Fe3Co4 (R-3m, #166), Ni replacing Co (site 2 of 2), 1 out of 16 | r2SCAN | lattice constant a 4.001 Å | lattice constant c 17.17 Å | mean distance from the doped site to its 14 nearest neighbours 2.614 Å | change in volume per atom 0.025 %
Ti5ZnSb2(101) slab (I4/mcm, #140), 4.6 Å thick film | PBEsol | density of states within about 0.2 eV of the Fermi level 1.344 states/eV per atom